threefold vacancy beside Al in polar HfO2 at Δμ(O) = −3 eV | VASP (PBEsol, Makov-Payne) | first-electron relaxation energy: 1.03 eV | effective correlation energy U: 0.172 eV | binding energy E$_b$: 1.19 eV